Computed values

| Crystal | Space group | Theory | ε$_{1}$ at 633 nm | Imaginary dielectric function ε$_{2}$(633 nm) |
|---|---|---|---|---|
| Ba4AgAuI2 | P2/m | r²SCAN+rVV10 | 0.90 | 4.2 |
| LaSc$_{2}$Pd$_{4}$Zn | R$\bar{3}$m | DFT (r2SCAN) | -6.5 | 8.1 |
| ScCuGe | Pnma | DFT (r2SCAN) | 4.4 | 23 |
| W$_{6}$Fe$_{6}$C | Fd$\bar{3}$m | DFT (r2SCAN) | -2.5 | 29 |
| ErZnSn2 | P4/nmm | DFT (r2SCAN) | 4.9 | 25 |
| MgIrGe | Pnma | DFT (r2SCAN) | 1.1 | 21 |
| Cr3GeN | P-421m | DFT (r2SCAN) | 4.4 | 17 |
| Ni10HoSi2 | P4/nmm, #129 | DFT (r2SCAN) | -5.5 | 23 |
| Cu$_{2}$PdIn | F$\bar{4}$3m | DFT (r2SCAN) | -8.7 | 3.6 |
| Rh$_{4}$InAs$_{3}$ | Imm2 | DFT (r2SCAN) | 4.5 | 22 |
| Mg$_{6}$Ir$_{2}$Au | P$\bar{3}$m1 | DFT (r2SCAN) | -4.2 | 15 |
| VMo$_{2}$ | C2/m | DFT (r2SCAN) | -0.26 | 28 |
| LaIr6Ge6 | P6/mmm | DFT (r2SCAN) | 6.1 | 18 |
| Au3Sn2Sb2 | C2/m | r²SCAN+rVV10 | -14 | 27 |
| Hf$_{3}$Rh$_{4}$Zn | R$\bar{3}$m | DFT (r2SCAN) | 4.0 | 11 |
| MgPd$_{9}$Zn$_{2}$ | P4/mmm | DFT (r2SCAN) | -7.2 | 17 |